Calculated properties

Calculations on tetragonal ZnHg₂PbTe₄ (I4̄, tetragonal) with SG4 yield a ΔEf of -0.1 eV/atom.
Calculations on trigonal Sn₄Au₃Co (P3̄m1, trigonal) with OFR2 (remark: doubtful: it includes the strain energy of another functional's geometry) yield a ΔEf of -0.1 eV/atom.
Calculations on PbMgSn2Te4 (Cmmm) with DFT-r2SCAN yield a ΔEf of -0.5 eV/atom.
Calculations on monoclinic AgAuS₄ (P2/c, monoclinic) with PET-OMat-S (machine-learned potential) yield a ΔEf of 0.0 eV/atom.
With DFT-HSE06, we obtain for monoclinic SnHfS₂Se₂ (C2/m, monoclinic) (remark: doubtful: it includes the strain energy of another functional's geometry) a ΔEf of -0.9 eV/atom.
With DFT-HSE06, we obtain for Mg2AgCl5 (Cmcm) a ΔEf of -1.6 eV/atom.
With MACE-MPA-0 (machine-learned potential), we obtain for Ru4Ni5 (I4/mmm) a ΔEf of 0.1 eV/atom.
With DFT-HSE06, we obtain for Na2BeGeAs2 (P3m1) a ΔEf of -0.4 eV/atom.
With DFT (LDA), we obtain for KNa3I4 (Cmmm) a ΔEf of -1.6 eV/atom.
Calculations on hexagonal Cr₆ZrGe₆ (P6/mmm, hexagonal) with SCAN (remark: doubtful: it includes the strain energy of another functional's geometry) yield a ΔEf of -0.2 eV/atom.
With DFT (LDA), we obtain for Sc2Cu9Ga (P4/mmm) (remark: doubtful: it includes the strain energy of another functional's geometry) a ΔEf of 0.0 eV/atom.
With PET-OMat-S (machine-learned potential), we obtain for tetragonal LaKTe₄ (P4/nbm, tetragonal) a ΔEf of -1.0 eV/atom.
Calculations on Ge3ZnS3Se (R3m) with PET-OMat-S (machine-learned potential) (remark: doubtful: it relaxed to a cell whose proportions differ from the given one's by over 8%) yield a ΔEf of -0.3 eV/atom.
With DFT-r2SCAN, we obtain for cubic Co₄RhTa (F4̄3m, cubic) (remark: doubtful) a ΔEf of -0.2 eV/atom.
Calculations on triclinic Zr₄C₂NO (P1̄, triclinic) with DFT-HSE06 (remark: doubtful: it includes the strain energy of another functional's geometry) yield a ΔEf of -1.7 eV/atom.
Calculations on tetragonal AuCs₅O₂Se (P4/mmm, tetragonal) with SCAN+rVV10 yield a ΔEf of -1.2 eV/atom.
Calculations on Ta2NbW5 (Cmmm) with DFT-PBEsol yield a ΔEf of -0.1 eV/atom.
With DFT-r2SCAN, we obtain for monoclinic HgAu₂SiSe₃Te (Cm, monoclinic) (remark: doubtful: it includes the strain energy of another functional's geometry) a ΔEf of -0.1 eV/atom.
With DFT-PBEsol, we obtain for tetragonal ZrSi₅C₆ (P4̄m2, tetragonal) a ΔEf of -0.1 eV/atom.
With rev-vdW-DF2, we obtain for Sn3SeTe5 (P3m1) a ΔEf of -0.1 eV/atom.
Calculations on Cs3RhF6 (R-3) with GAM yield a ΔEf of -2.4 eV/atom.
With PET-OMat-S (machine-learned potential), we obtain for orthorhombic Pd₆FeMg (Cmcm, orthorhombic) a ΔEf of -0.3 eV/atom.
Calculations on BeAg2SnTe4 (Ama2) with DFT-r2SCAN yield a ΔEf of -0.2 eV/atom.
With rMS-RPBEl, we obtain for tetragonal MoCaSe₄ (I4₁/a, tetragonal) (remark: doubtful: it includes the strain energy of another functional's geometry) a ΔEf of -0.6 eV/atom.
With DFT-r2SCAN, we obtain for V7Pt (I4/mmm) a ΔEf of -0.3 eV/atom.
Calculations on orthorhombic AgYBaTe₃ (Cmcm, orthorhombic) with DFT-PBEsol yield a ΔEf of -1.3 eV/atom.
With DFT (LDA), we obtain for tetragonal SnPb₃Se₂Te₂ (P4/mmm, tetragonal) (remark: doubtful: it includes the strain energy of another functional's geometry) a ΔEf of -0.4 eV/atom.
Calculations on Zn10SeSTe8 (C222) with PET-OMat-S (machine-learned potential) yield a ΔEf of -0.5 eV/atom.
Calculations on trigonal NiPb₂F₆ (P3̄m1, trigonal) with rSCAN (remark: doubtful: it includes the strain energy of another functional's geometry) yield a ΔEf of -2.5 eV/atom.
Calculations on 1T-stannic selenide (P3̄m1, trigonal) with MACE-MPA-0 (machine-learned potential) (remark: doubtful: it includes the strain energy of another functional's geometry) yield a ΔEf of -0.3 eV/atom. As measured, SnSe2 (P-3m1) has a formation enthalpy of -0.4308 eV/atom (298 K).
Calculations on tetragonal Ir₄WTi₅ (P4/mmm, tetragonal) with DFT-r2SCAN (remark: doubtful: it includes the strain energy of another functional's geometry) yield a ΔEf of -0.8 eV/atom.
With DFT-HSE06, we obtain for tetragonal ordered Mg₀.₅Hg₀.₂₅Zn₀.₂₅S (I4̄2m, tetragonal) a ΔEf of -1.1 eV/atom.